Computed values

Compound  Method  d_min(C–Pt), adsorbate C to surface Pt [angstrom]  d_min(O–Pt), adsorbate O to surface Pt [angstrom]  Adsorbate C–H bond length [angstrom]  d(C–C) in the adsorbate [angstrom]  Adsorbate C–O bond length [angstrom]
CH2CHO on the (111) surface of platinum  rev-vdW-DF2  2.05  2.18  1.11  1.47  1.24